Simulation summary

## a-SiO2 surface model carrying 1.4 free OH per square nanometre, one impact of a neutral 5 eV F atom, incident along the normal, aimed at a point 0.1 Å from the highest Si atom, on a line that passes 1.28 Å from O at the top and 1.96 Å from H 0.1 Å above the top, slab at 0 K, at the moment of the greatest force on the projectile
r2SCAN results
remark: not checked against measurements; one trajectory, not a mean; a learned potential made the glass
potential energy referenced to the undisturbed surface and a distant projectile: 1.88 eV

## bare m-HfO2(-111) surface, one impact of a neutral 25 eV Ar atom, θ = 75°, impact parameters 1.67 Å to Hf at 0.9 Å below the top and 1.94 Å to O at 0.4 Å below the top, T = 0 K, snapshot at maximum force on the projectile
r²SCAN+rVV10 on r²SCAN geometries results
remark: not checked against measurements; one trajectory, not a mean
potential energy referenced to the undisturbed surface and a distant projectile: 3.35 eV

## bare TiN(100) surface, one impact of a neutral 25 eV Cl atom, impacting along the normal, in-plane distances 1.08 Å from the uppermost N and 1.12 Å from Ti 0.2 Å below the top, at 0 K, when the force on the projectile peaks
r²SCAN+rVV10 on r²SCAN geometries results
remark: not checked against measurements; one trajectory, not a mean
potential energy referenced to the undisturbed surface and a distant projectile: 10.94 eV

## substrate-free graphene, one impact of a neutral 25 eV Kr atom, incident along the normal, aimed at a point 0.1 Å from the highest C atom, on a line that passes 0.10 Å from C at the top and 1.36 Å from C at the top, slab at 0 K, at the moment of the greatest force on the projectile
r2SCAN results
remark: not checked against measurements; one trajectory, not a mean
potential energy referenced to the undisturbed surface and a distant projectile: 10.29 eV

## free monolayer of h-BN, one impact of a neutral 5 eV F atom, incident along the normal, aimed at a point 0.1 Å from the highest B atom, on a line that passes 0.10 Å from B at the top and 1.38 Å from N at the top, slab at 0 K, at the moment of the greatest force on the projectile
r2SCAN results
remark: not checked against measurements; one trajectory, not a mean
potential energy referenced to the undisturbed surface and a distant projectile: 3.30 eV

## β-Si3N4(0001) with 6.0 NH2 and 6.0 NH per nm², after adding 5.3 HCl per nm², one impact of a neutral 25 eV Ar atom, incident along the normal, aimed at a point 0.1 Å from the highest Si atom, on a line that passes 1.22 Å from H 4.1 Å above the top and 0.33 Å from H 3.1 Å above the top, slab at 0 K, at the moment of the greatest force on the projectile
RPBE on r²SCAN geometries results
remark: not checked against measurements; one trajectory, not a mean
potential energy referenced to the undisturbed surface and a distant projectile: 6.25 eV

## pristine W(110), one impact of a neutral 5 eV F atom, normal incidence, impact line 0.87 Å from a top W atom and 0.84 Å from another W atom 2.1 Å below the top, slab at 0 K, at peak force on the projectile
r²SCAN+rVV10 on r²SCAN geometries results
remark: not checked against measurements; one trajectory, not a mean
potential energy referenced to the undisturbed surface and a distant projectile: 2.32 eV